Computed values

compound  space group  system  method  remark  result
tantalum(IV) telluride (TaTe2)  P6_3/mmc  sheet, 3 ML  LDA (VWN)  -  near-Fermi-level density of states (DOS, window half-width ≈ 0.2 eV) 0.843 states/eV per atom
Cu2Al3  P-3m1  (0001) surface, 5.0 Å film  PW91  doubtful  near-Fermi-level density of states (DOS, window half-width ≈ 0.2 eV) 0.407 states/eV per atom
Ag4Al  R-3m  (10-11) face, 10.0 Å slab  GGA-PBEsol  -  near-Fermi-level density of states (DOS, window half-width ≈ 0.2 eV) 0.295 states/eV per atom
Hf3Ge2  P4/mbm  (1 0 0) face, 10.7 Å slab  GGA-PBEsol  -  near-Fermi-level density of states (DOS, window half-width ≈ 0.2 eV) 0.868 states/eV per atom
RhNiAl2  P4/mmm  -  GGA-PBE  -  near-Fermi-level density of states (DOS, window half-width ≈ 0.2 eV) 0.418 states/eV per atom; average Fermi velocity 4.790 10⁵ m/s
CdNiO2  P3m1  (11-20) surface, 8.1 Å film  LDA  -  near-Fermi-level density of states (DOS, window half-width ≈ 0.2 eV) 0.594 states/eV per atom; degree of spin polarisation around E_F -63.33 %; maximum spin magnetic moment on a single atom 1.400 Bohr magnetons
ZrVSi  P4/nmm  -  GGA-PBEsol  -  near-Fermi-level density of states (DOS, window half-width ≈ 0.2 eV) 0.500 states/eV per atom
HfTiGeSi3  C2  -  GGA-PBEsol  -  near-Fermi-level density of states (DOS, window half-width ≈ 0.2 eV) 0.347 states/eV per atom
RuNiAl2  -  (110) film, around 10 Å in thickness  LDA  -  near-Fermi-level density of states (DOS, window half-width ≈ 0.2 eV) 0.554 states/eV per atom
WSiC2  R3m  (11-20) face, 9.3 Å slab  GGA-PBEsol  -  near-Fermi-level density of states (DOS, window half-width ≈ 0.2 eV) 0.402 states/eV per atom
ordered W0.5Mo1.5N  Imm2  (1 0 0) face, 8.4 Å slab  r2SCAN+rVV10  doubtful  near-Fermi-level density of states (DOS, window half-width ≈ 0.2 eV) 0.549 states/eV per atom
IrPtGeSi  P2_1/m  (0 1 0) face, 7.2 Å slab  LDA  -  near-Fermi-level density of states (DOS, window half-width ≈ 0.2 eV) 0.466 states/eV per atom